At the DFT-r2SCAN level, a film of largely disordered AgLa on a-Al2O3, interfacial oxygen 2 nm⁻² (remark: a learned potential made the glass; this method failed its lab check) shows an effective work function of 2.956 eV. According to DFT-r2SCAN, a film of crystalline Ta3WN4 on a-HfO2, interfacial oxygen 7 nm⁻² (remark: a learned potential made the glass; this method failed its lab check) has an effective work function of 5.196 eV. According to DFT-r2SCAN, a film of Au3La on a-HfO2 (remark: a learned potential made the glass; this method failed a lab check: effective work function on HfO₂) has an effective work function of 3.675 eV. At the DFT-r2SCAN level, a film of crystalline Ta3HfC4 on a-HfO2, interfacial oxygen 7 nm⁻² (remark: a learned potential made the glass; this method failed its lab check) shows an effective work function of 3.900 eV.